r2SCAN meta-GGA gives CaNi3ZnAl (space group P-6m2) a bulk modulus K of 114 GPa.